[r²SCAN] CrAsO4 (P21/c, monoclinic): largest atomic moment = 2.36 μB, magnetisation = 0.00 T, lead of parallel spins over the best other order = -21 meV per magnetic atom
[r²SCAN] La3Cr2N6 (I4/mmm, tetragonal): largest atomic moment = 1.23 μB, magnetisation = 0.00 T, size of the spin polarisation at Fermi level = 0.0 %, lead of parallel spins over the best other order = -7 meV per magnetic atom
[r²SCAN] LaNi2Be3 (P6/mmm, hexagonal): largest atomic moment = 0.04 μB, magnetisation = 0.03 T, size of the spin polarisation at Fermi level = 1 %, lead of parallel spins over the best other order = 0.0 meV per magnetic atom
[r²SCAN] CeNi2Ge2 (I4/mmm, tetragonal): largest atomic moment = 0.80 μB, magnetisation = 0.00 T, size of the spin polarisation at Fermi level = 0.0 %, lead of parallel spins over the best other order = -8 meV per magnetic atom
[r2SCAN+U] RbCrO2 (R-3m, rhombohedral) (remark: the magnetic order is undecided): largest atomic moment = 2.53 μB, magnetisation = 0.67 T, lead of parallel spins over the best other order = 0.0 meV per magnetic atom
[r2SCAN+rVV10] Mn2Cu2BeP2 (Cmcm, orthorhombic): largest atomic moment = 3.55 μB, magnetisation = 0.00 T, size of the spin polarisation at Fermi level = 0.0 %, lead of parallel spins over the best other order = -138 meV per magnetic atom
[r2SCAN+U] Ca2CuMnO5 (Pmmm, orthorhombic): largest atomic moment = 2.49 μB, magnetisation = 0.00 T, lead of parallel spins over the best other order = -93 meV per magnetic atom
[r²SCAN] GdRh5Tl4 (P4/m): largest atomic moment = 7.03 μB, magnetisation = 0.46 T, size of the spin polarisation at Fermi level = 5 %, lead of parallel spins over the best other order = 0.0 meV per magnetic atom
[r²SCAN] Na6VH8 (Fm-3m, cubic): largest atomic moment = 1.84 μB, magnetisation = 0.00 T, lead of parallel spins over the best other order = -5 meV per magnetic atom
[r²SCAN] Lu2MnPt2 (Cmmm): largest atomic moment = 4.15 μB, magnetisation = 0.00 T, size of the spin polarisation at Fermi level = 0.0 %, lead of parallel spins over the best other order = -27 meV per magnetic atom
[r²SCAN] Tc2FeBe3 (P63/mmc, hexagonal): largest atomic moment = 2.12 μB, magnetisation = 0.00 T, size of the spin polarisation at Fermi level = 0.0 %, lead of parallel spins over the best other order = -166 meV per magnetic atom
[GGA-PBE] UFe2SiC (Cmcm): largest atomic moment = 0.99 μB, magnetisation = 0.00 T, size of the spin polarisation at Fermi level = 0.0 %, lead of parallel spins over the best other order = -1 meV per magnetic atom
[r²SCAN] Ti3Pt3Al2 (Cmcm, orthorhombic): largest atomic moment = 0.47 μB, magnetisation = 0.15 T, size of the spin polarisation at Fermi level = 11 %, lead of parallel spins over the best other order = 4 meV per magnetic atom
[r2SCAN+U+rVV10] Cs2MnBr4 (Cmc21, orthorhombic) (remark: the magnetic order is undecided): largest atomic moment = 4.38 μB, magnetisation = 0.20 T, lead of parallel spins over the best other order = 0.0 meV per magnetic atom
[GGA-PBE] Gd2Y4O9 (C2/m, monoclinic): largest atomic moment = 6.78 μB, magnetisation = 0.00 T, lead of parallel spins over the best other order = -4 meV per magnetic atom
[GGA-PBE] Ba3MnTe4Br (I4/mcm, tetragonal): largest atomic moment = 3.67 μB, magnetisation = 0.14 T, size of the spin polarisation at Fermi level = 100 %, lead of parallel spins over the best other order = 27 meV per magnetic atom
[r2SCAN+rVV10] CsMn4AlAs4 (I-4m2, tetragonal): largest atomic moment = 3.94 μB, magnetisation = 0.00 T, lead of parallel spins over the best other order = -434 meV per magnetic atom
[GGA-PBE] Cs3VCl6 (P21/c, monoclinic): largest atomic moment = 1.71 μB, magnetisation = 0.00 T
[r2SCAN+U+rVV10] RbMnCl4 (R-3, rhombohedral): largest atomic moment = 3.78 μB, magnetisation = 0.29 T, lead of parallel spins over the best other order = 34 meV per magnetic atom
[r2SCAN+U] Cr4Sb3AsO16 (Immm, orthorhombic): largest atomic moment = 2.41 μB, magnetisation = 0.00 T, lead of parallel spins over the best other order = -13 meV per magnetic atom
[r²SCAN] CrNiPt (Imm2, orthorhombic): largest atomic moment = 2.72 μB, magnetisation = 0.00 T, size of the spin polarisation at Fermi level = 0.0 %, lead of parallel spins over the best other order = -302 meV per magnetic atom
[r2SCAN+rVV10] FeV2Se4 (C2/m, monoclinic): largest atomic moment = 3.46 μB, magnetisation = 0.00 T, size of the spin polarisation at Fermi level = 0.0 %, lead of parallel spins over the best other order = -16 meV per magnetic atom
[r²SCAN] GdBe4B (P6/mmm, hexagonal): largest atomic moment = 7.10 μB, magnetisation = 0.00 T, size of the spin polarisation at Fermi level = 0.0 %, lead of parallel spins over the best other order = -17 meV per magnetic atom
[r²SCAN] TcAl2 (I4/mmm, tetragonal) (remark: the magnetic order is undecided): largest atomic moment = 0.52 μB, magnetisation = 0.22 T, size of the spin polarisation at Fermi level = 50 %, lead of parallel spins over the best other order = 5 meV per magnetic atom